## SiH2Br adsorbed on Mo(321)
rev-vdW-DF2 results
net Bader charge on the adsorbate: -0.66 e
work function change on adsorption (one adsorbate per 1.11 nm²): 0.04 eV
highest harmonic wavenumber of the adsorbate: 1403 cm-1